Simulation summary

## amorphous InGaZnO4 of low density (5.24 g/cm³), O atom (bonded to 1 In, 2 Ga and 1 Zn; to 2 Ga and 1 Zn without the defect; 2.77 Å from the defect) at an O vacancy (charge +2; the missing O was bonded to 2 In and 1 Zn; nearest metals In at 2.0 Å, In at 2.1 Å, Zn at 2.3 Å, Ga at 3.1 Å and Zn at 3.2 Å)
LAK on r2SCAN geometries results
remark: such values missed their lab check; a learned potential made the glass; includes a lasting rearrangement of the glass; the sign means little, as η is near 1
quadrupole coupling C_Q of ¹⁷O: -2.19 MHz